Computed values

## (1 1 0) Al surface, 5.7-Å-thick slab
r²SCAN results
remark: doubtful: it includes the strain energy of another functional's geometry
surface energy per unit area: 1.0 J/m2
expt.: Al (Fm-3m): mean surface energy 0.98 J/m²

## (11-20) Zn<sub>2</sub>SSe surface (No. 156), 3.8-Å-thick slab
HSE06@PBE results
computed bandgap: 4.0 eV